Computed values

[GGA-PBEsol] MgPbS2 (magnesium lead sulfide) (C2/m, No. 12): transverse speed of sound in a polycrystal = 2.492 km/s, elastic Debye temperature = 296.6 K
[MACE-MPA-0 (machine-learned potential)] TiV3ZnAlC2 (Cm): transverse speed of sound in a polycrystal = 4.186 km/s, elastic Debye temperature = 596.6 K
[GGA-PBEsol] InGaNb2O8 (indium gallium niobium oxide) (P2, No. 3): transverse speed of sound in a polycrystal = 3.348 km/s, elastic Debye temperature = 498.2 K
[GGA-PBEsol] Nb2CN (Imm2, No. 44) (remark: doubtful: it relaxed to a cell whose proportions differ from the given one's by over 8%): transverse speed of sound in a polycrystal = 4.764 km/s, elastic Debye temperature = 709.8 K
[GGA-PBEsol] CsAgS3 (cesium silver sulfide) (C2/c, No. 15): transverse speed of sound in a polycrystal = 1.320 km/s, elastic Debye temperature = 146.8 K
[EAM (force field)] intermetallic Co3Ni3Cu10 (Cmmm, No. 65): transverse speed of sound in a polycrystal = 2.674 km/s, elastic Debye temperature = 393.2 K
[PET-OMat-S+D3(BJ) (machine-learned potential)] Cu4In4TeSe3S4 (P1, No. 1): transverse speed of sound in a polycrystal = 1.970 km/s, elastic Debye temperature = 231.4 K
[MACE-MPA-0 (machine-learned potential)] BiSb2As5Te6 (Pm): transverse speed of sound in a polycrystal = 1.550 km/s, elastic Debye temperature = 167.2 K
[GGA-PBEsol] intermetallic Co4Ni (I4/m, No. 87): transverse speed of sound in a polycrystal = 3.521 km/s, elastic Debye temperature = 535.9 K
[PET-OMat-S+D3(BJ) (machine-learned potential)] RbKGe2H6 (Pm, No. 6): transverse speed of sound in a polycrystal = 1.771 km/s, elastic Debye temperature = 226.4 K
[PET-OMat-S (machine-learned potential)] Ti6MoW3Rh2 (I4mm): transverse speed of sound in a polycrystal = 2.213 km/s, elastic Debye temperature = 297.3 K
[GGA-PBEsol] Cd5SSe2Te2 (Cm, No. 8): transverse speed of sound in a polycrystal = 1.635 km/s, elastic Debye temperature = 177.1 K
[Stillinger-Weber (force field)] ZnCd7S2Se4Te2 (Imm2, No. 44): transverse speed of sound in a polycrystal = 2.287 km/s, elastic Debye temperature = 250.6 K
[r²SCAN] Sr2RuCuO6 (I4/m) (remark: doubtful: it relaxed to a cell whose proportions differ from the given one's by over 8%): transverse speed of sound in a polycrystal = 2.932 km/s, elastic Debye temperature = 429.5 K
[MACE-MPA-0 (machine-learned potential)] TaTeSe3 (Ama2, No. 40): transverse speed of sound in a polycrystal = 1.797 km/s, elastic Debye temperature = 202.1 K
[SevenNet-0 (machine-learned potential)] In2GaAlP2As2 (C2, No. 5): transverse speed of sound in a polycrystal = 2.428 km/s, elastic Debye temperature = 277.4 K
[r²SCAN] Cs4K4TeSe3 (I4mm): transverse speed of sound in a polycrystal = 1.328 km/s, elastic Debye temperature = 127.3 K
[GGA-PBEsol] InAlTe3 (indium aluminum telluride) (P2_1/c, No. 14): transverse speed of sound in a polycrystal = 1.371 km/s, elastic Debye temperature = 141.9 K
[r²SCAN] In6As5P (P31m): transverse speed of sound in a polycrystal = 2.335 km/s, elastic Debye temperature = 255.3 K
[PET-OMat-S (machine-learned potential)] Ag2TeSeS (Cm, No. 8): transverse speed of sound in a polycrystal = 0.985 km/s, elastic Debye temperature = 111.1 K
[MACE-MPA-0 (machine-learned potential)] CsRbOsO4 (cesium rubidium osmium oxide) (I-4, No. 82): transverse speed of sound in a polycrystal = 0.884 km/s, elastic Debye temperature = 98.65 K
[EAM (force field)] intermetallic FeCu2Co2Pt4 (Cm, No. 8): transverse speed of sound in a polycrystal = 1.831 km/s, elastic Debye temperature = 264.4 K
[MACE-MPA-0 (machine-learned potential)] intermetallic AgPt3Cu2Al10 (Amm2, No. 38): transverse speed of sound in a polycrystal = 1.738 km/s, elastic Debye temperature = 237.2 K
[PET-MAD-S 1.6 (machine-learned potential)] Zn2SnGeAs4 (I-4): transverse speed of sound in a polycrystal = 2.578 km/s, elastic Debye temperature = 295.8 K